Simulation summary

With HISS, we obtain for a vanadium-on-zirconium substitution in monoclinic zirconia (net magnetization 2 μB (q = -1), 3 μB (q = -2)) (remark: such values missed their lab check) a Franck–Condon energy EFC in final charge state -1, from the ground-state geometry of initial charge state -2 of 1.15 eV, a Huang–Rhys factor on the q = -1 potential energy surface, starting from the q = -2 structure of 22, a ħΩ (charge -1, -1/-2 configuration coordinate) of 45 meV, a Franck–Condon energy EFC in final charge state -2, from the ground-state geometry of initial charge state -1 of 1.19 eV, a Huang–Rhys factor on the q = -2 potential energy surface, starting from the q = -1 structure of 25 and a ħΩ (charge -2, -1/-2 configuration coordinate) of 43 meV.
With G0W0 from r2SCAN + r2SCAN relaxation energies, we obtain for Ar(i) in c-boron nitride (remark: the carriers may be the host's own; a lower state may be missing; the host's gap may be too narrow; not converged with the cell's size; not checked against measurements) an E(0/1+) - E_VBM of 3.58 eV and an E(2-/0) - E_VBM of 5.43 eV.
With r²SCAN, we obtain for the V_Si–N complex in cobalt monosilicide (CoSi) (space group P2_13, cubic) (nearest neighbors of N: 3 Co) (remark: not checked against measurements) a binding energy Eb between the vacancy and the N interstitial (zero-point vibrations omitted, positive if binding is favourable) of 1.71 eV and an Eb of interstitial N to the vacancy (with ZPE, Eb > 0 for attraction) of 1.75 eV.
With HSE06 on r2SCAN geometries, we obtain for an In atom (bonded to 5 O; 2.94 Å from the defect) at an O vacancy with one H 6.0 Å away (charge -1; as H on metal; the missing O was bonded to 1 In and 2 Ga; the metals nearest to the vacant site are In at 2.0 Å, Zn at 2.3 Å, Ga at 2.5 Å, Ga at 3.0 Å and In at 3.1 Å) in amorphous In-Ga-Zn oxide (In:Ga:Zn = 2:3:1) (remark: such values missed their lab check, which had only other elements; a learned potential made the glass; it may ionize in a larger cell; metals trap two of the electrons, and in HSE06 such forms are almost never as stable as charge +1) a ¹¹⁵In nuclear quadrupole coupling constant (C_Q) of 306 MHz.
With RPBE, we obtain for ruthenium (Ru) (space group Fm-3m, cubic) ([111] tensile test under a steady hydrostatic tensile preload of 2 GPa, otherwise free to deform, stress and strain zeroed after preloading) (remark: past the first instability in r2SCAN) a true tensile stress at 20% strain of 44.2 GPa and a true tensile stress at 22.5% strain of 43.3 GPa.
Calculations on In-substituted 4H-SiC (P63mc, dopant concentration 3.8×10²⁰ cm⁻³, 0.781% of C positions) (periodically repeated neutral dopants, h site coordinated by 4 Si, r2SCAN lattice constants of the pristine host, site symmetry 3m, no SOC) with TASK on r2SCAN geometries (remark: not checked against measurements; another form is close in energy, and other methods may prefer it) yield a computed mean energy of the in-gap dopant band (majority spin, VBM = 0) of 1.29 eV, a computed E_min − E_VBM for the majority-spin impurity band in the gap of 1.09 eV, a computed highest energy of the dopant-induced gap band in the majority spin channel with respect to the VBM of 1.60 eV, an in-gap impurity band filling (majority spin) of 100 %, an In site-projected character of the majority-spin impurity band (IB) within the bandgap of 32 % and a weight of the majority-spin in-gap impurity band on the neighbors of In of 25 %.
Calculations on the first transition state in the aqueous cleavage of the Si-H bond of SiH2(OH)-H by water (3 further explicit waters, in pure water, associative path; at this point: Si-O forms and 2 H transfers) with B3LYP-D4/C-PCM yield a distance between the central Si and the leaving H of 1.491 Å, a magnitude of the imaginary wavenumber of 327 1/cm, a Si-O distance (forming bond) of 1.866 Å and an entering group–reaction centre–leaving group angle of 93 °.
Calculations on Zn(Sn) in cassiterite (tin dioxide) (charge 0, spin 1, about C2v symmetry, nucleus: Sn with 6 O at 2.03 to 2.08 Å, 3.59 Å from the atom with the most spin, mean of 4 alike) with HSE06 (remark: a lower, rearranged state exists; the isotropic part lacks core polarization) yield a tin-119 hyperfine tensor eigenvalue with the smallest absolute value of 7.91 MHz, a ¹¹⁹Sn HFC tensor principal value (second largest in magnitude) of 9.33 MHz and an A(¹¹⁹Sn) principal value (largest in magnitude) of 9.67 MHz.
With PBEsol on r2SCAN geometries, we obtain for iron hopping between interstitial positions in tantalum (Ta) (space group P4_2/mnm, tetragonal) (remark: the same calculation in r2SCAN missed its lab check) a highest transition-state energy, with the substitutional dopant as the zero of energy of 2.79 eV.
With r2SCAN+rVV10, we obtain for a surface O atom (bonded to H and Si, and to Mn of the adsorbate; level with the adsorbate-free surface's top heavy atom) beside the adsorbed product of the step O-Mn(EtCp)* + H2O → O-Mn(OH)* + EtCpH (earlier: Mn(EtCp)2 binds at O-H and loses EtCp as EtCpH) on α-cristobalite SiO2 (101) with silanol number αOH = 4.9 nm⁻² (single silanols) (coverage = 0.61/nm2) (remark: the product may have lower forms) a r(O-H) of 0.97 Å, a r(O-Si) of 1.66 Å and an interatomic distance of the O-Mn bond (substrate to adsorbate) of 2.24 Å.
With transition-state theory on rev-vdW-DF2//r2SCAN+rVV10, we obtain for the reaction CH3* + H* → CH4(g) (recombinative desorption) at an adatom and the nearest rest atom (Ge-CH3 and Sn-H) on otherwise clean Ge(111)-2x2 adatom structure (1.66 nm² slab cell) (remark: r2SCAN+rVV10 missed its lab check on barriers) a log10[k(300 °C)/s⁻¹] of -2.7, a log10[k(400 °C)/s⁻¹] of -0.3 and a log10[k(500 °C)/s⁻¹] of 1.4.
Calculations on a Zn atom (bonded to 4 O; 3.57 Å from the defect) at an O vacancy holding one H (charge -1; as H on metal; the missing O was bonded to 1 In and 3 Zn; nearest metals Zn at 1.8 Å, Zn at 2.0 Å, Zn at 2.2 Å, In at 2.7 Å and Zn at 3.0 Å) in amorphous indium-zinc oxide (1:5 In:Zn) with r²SCAN (remark: not checked against measurements; a learned potential made the glass; it may ionize in a larger cell; metals trap two of the electrons, and in HSE06 such forms are almost never as stable as charge +1; includes a lasting rearrangement of the glass; without the cell's charged background, about 0.2 eV higher per unit of positive charge; with the core hole its sign may differ) yield an initial-state Zn 1s core-level binding energy shift relative to the Zn average in the defect-free film of 0.25 eV and an initial-state contribution to the Zn 1s binding energy shift, referenced to the same atom with no defect present of 0.11 eV.
Calculations on the reaction Ge-Ge + H2S → Ge-SH + H-Ge of one molecule with one Ge-Ge bond in amorphous GeSe (at one 2.6 Å bond picked as typical, with the attacked Ge bonded to 3 Se and 1 Ge, and the leaving Ge to 2 Se and 1 Ge at angles of 94° and 103° to the bond) with r2SCAN on r2SCAN+rVV10 geometries (remark: barely checked against measurements; a learned potential made the glass; other bonds change too; probably about 0.2 eV too low, to judge by coupled cluster on molecules; includes the molecule's move from another atom, where it may react more easily; the attacked bond doesn't fully break) yield an energy barrier relative to the most stable pre-reaction complex at the bond of 1.09 eV.
With RPBE on r2SCAN geometries, we obtain for vacancy-assisted cobalt migration in Ni2Al3 (space group P-3m1, trigonal) (substitutional on the Al site, paired with V_Al) (remark: not checked against measurements; an upper bound; activation energies built on it missed their lab check) a migration barrier within the (001) plane of 0.97 eV, an upper-bound activation energy for migration in three dimensions of 1.14 eV and an energy of the highest solute–vacancy exchange transition state above the lowest-energy solute–vacancy pair of 0.94 eV.
With r2SCAN+rVV10, we obtain for a surface N atom (bonded to 3 Ga, and to Zr of the adsorbate; 0.1 Å below the adsorbate-free surface's top heavy atom; one of 2 alike) beside intact adsorbed ZrCl4 on clean GaN(10-10) slab (coverage = 1.01/nm2) a smallest bond length d(N–Ga) of 1.94 Å, a N-Ga bond length (max) of 1.99 Å and an interatomic distance of the N-Zr bond (substrate to adsorbate) of 2.10 Å.
With rev-vdW-DF2//r2SCAN+rVV10, we obtain for the ligand transfer O* + BF3 → O-BF2* + F*, which hands F to a top Ti atom (originally bonded to 5 O) on bare rutile TiO2(110) (1.15 nm² cell) (remark: not checked against measurements; sensitive to the slab's thickness) an adsorption energy E_ads prior to reaction, with negative values for exothermic adsorption of -0.80 eV, a product energy with respect to the separated reactants of -1.27 eV and an energy of reaction at the most stable site found, referenced to the separated reactants of -1.31 eV.
With r2SCAN+rVV10, we obtain for the ligand transfer F* + CH3COCl → Cl* + CH3COF, which hands Cl to a top Zn atom (originally bonded to 4 F and 1 O) on fluorinated wurtzite ZnO(10-10) with 11.9 F/nm² (lateral cell area of 1.34 nm²) (remark: the surface is metastable, as it has a lower form) a zero-point correction to the apparent activation barrier, measured from the separated reactants of 0.00 eV and a ΔZPE of reaction (separated reactants → separated products) of 0.02 eV.
With rev-vdW-DF2, we obtain for the reaction CH3CH(CH3)OH* → CH3C(CH3)OH* + H* on Rh(111) precovered with 1.9 acac per nm² (1.57 nm² cell, acac: acetylacetonate) (remark: this method missed its lab check on clean surfaces' barriers; the barrier may be too high, as the path starts above the reactants' lowest state) a reaction barrier measured from the adsorbed reactant of 1.14 eV.
With r2SCAN+rVV10, we obtain for a shorted capacitor of wurtzite AlN (0001) between Pt(111) electrodes (8 cation planes thick, fcc Pt strained to fit the film, abrupt single-domain model, with 1/3 H added for each outermost cation at its top interface, polarized toward the top interface, planes counted from the interface that the polarization points away from) (remark: not checked against measurements; an electrode reconstructed) an avg. cation Bader charge, cation plane no. 7 of 2.39 e and an avg. cation Bader charge, cation plane no. 8 of 2.35 e.
With r2SCAN+rVV10, we obtain for the reaction O-H* + O-Zr(C5H5)(NMe2)2* → (O)2Zr(C5H5)(NMe2)* + HNMe2 (later ligand exchange; following O-H* + ZrCp(NMe2)3 → O-Zr(C5H5)(NMe2)2* + HNMe2; the grafted Zr is bonded to one O of the surface) on Si(100)-2×1 saturated with coadsorbed OH and H (one pair per dimer, all OH on one side of the row) (periodic cell with a 1.18 nm² cross section) (remark: may be largely strain) a net change over the step in the simulation cell's out-of-plane dipole (positive outwards, initial surface to final surface, any gas-phase product removed) of -0.04 e Å.
Calculations on an O atom (bonded to 4 In; 2.87 Å from the defect) at an O vacancy holding one H (charge +1; as H on metal; the missing O was bonded to 1 In and 2 Zn; nearest metals Zn at 1.8 Å, Zn at 1.9 Å, In at 2.0 Å, In at 3.2 Å and In at 3.7 Å) in amorphous indium-zinc oxide (5:1 In:Zn) with r²SCAN (remark: such values missed their lab check; a learned potential made the glass) yield a ¹⁷O quadrupolar coupling constant C_Q of 2.21 MHz and an EFG asymmetry parameter η of 0.86.
Calculations on an O atom (bonded to 2 Ga and 1 Zn at 1.83 to 1.95 Å) (the 4th highest in coupling of 4 such) in amorphous gallium-zinc oxide (2:1 Ga:Zn) (pristine, quenched model 6) with LAK on r2SCAN geometries (remark: such values missed their lab check; a learned potential made the glass) yield a ¹⁷O quadrupolar coupling constant C_Q of 4.24 MHz.
Calculations on an ordered alloy with B substituting for 1 of 8 In atoms in indium phosphide (InP) (space group F-43m, cubic) (In7BP8 (F-43m), uncharged cell, stretched in the [111] direction with all other strains free to relax) with RPBE (remark: the structure may change to another form before the highest stress) yield a true tensile stress at 4.7% strain of 1.26 GPa, a true tensile stress at 7.2% strain of 2.74 GPa, a true tensile stress at 9.7% strain of 4.27 GPa, a true tensile stress at 12.2% strain of 5.59 GPa, a true tensile stress at 14.7% strain of 6.67 GPa and a true tensile stress at 17.2% strain of 7.47 GPa.
Calculations on manganese hopping between interstitial positions in zinc-blende aluminum arsenide (space group F-43m, cubic) (path: the lowest for long-range travel, charge +2) with HSE06 (remark: not checked against measurements) yield a lowest principal value of the migration dipole tensor, P_saddle − ⟨P_ground⟩ with the ground state averaged over its orientations (positive when it dilates the lattice) of -0.6 eV, a middle principal value of the elastic dipole difference between the transition state and the orientational average of the ground state, positive for expansion of 2.7 eV and a largest eigenvalue of ΔPij = Pij(saddle) − ⟨Pij(ground state)⟩ averaged over orientations (positive for lattice expansion) of 2.7 eV.